compound	space group	theory	result
Sr2AuIn2	C2/m, monoclinic	DFT-r2SCAN	CIELAB lightness L* 78; a* value -3; color parameter b* 10; C*ab 10
SrLa8Co2	C2/m, monoclinic	DFT-r2SCAN	dNN(La–Co) 2.43 Å; dNN(Sr–La) 3.54 Å
Y4BiPTe2	P2/m, monoclinic	r2SCAN+rVV10	ε2 at 3 eV excluding the intraband (Drude) term 7.2; ε2 at 5 eV excluding the intraband (Drude) term 9.5
potassium lutetium double phosphate (K3Lu(PO4)2)	P21/m, monoclinic	DFT-r2SCAN	average net Bader charge per K atom 0.86 e; average net Bader charge per Lu atom 2.32 e; average net Bader charge per P atom 3.86 e; average net Bader charge per O atom -1.58 e
Sr2RhO5	Pnma	DFT-r2SCAN	energy separation to the next valence band of the same spin 0.00 eV
SrNi2In	Pmma, orthorhombic	DFT-r2SCAN	strontium electric field gradient (Vzz) 1.78 ×10²¹ V/m²; EFG asymmetry parameter η at the Sr site 0.72; magnitude of the Sr quadrupole coupling constant 13.1 MHz; frequency of the uppermost Sr NQR line 2.09 MHz; indium electric field gradient (Vzz) -8.59 ×10²¹ V/m²; EFG asymmetry parameter η at the In site 0.90
Cs2PtO2	I4/mmm	DFT-HSE06	computed Eg^dir 2.94 eV
LiLaIn2Cl6	C2/m, monoclinic	r2SCAN+rVV10	electron occupation of the 5d subshell per lanthanum atom 1.6; electron occupation of the 4f subshell per lanthanum atom 0.2; occupied La 4f band center relative to the valence band maximum -1.93 eV; electron occupation of the 5s subshell per indium atom 1.9; occupied In 5s band center relative to the valence band maximum -1.76 eV; electron occupation of the 5p subshell per indium atom 0.7